Simulation summary

## OH/H-terminated GaAs(110), with one OH per surface Ga and one H per surface As, reaction O-H* + Ti(NMe2)4 → O-Ti(NMe2)3* + HNMe2 (first ligand exchange), 1.35 nm² simulation cell
r2SCAN+rVV10 results
net Bader charge of the reacting H atom at the saddle point: 0.58 e
net Bader charge of the reacting Ti atom at the saddle point: 2.09 e
net Bader charge of the reacting N atom at the saddle point: -1.20 e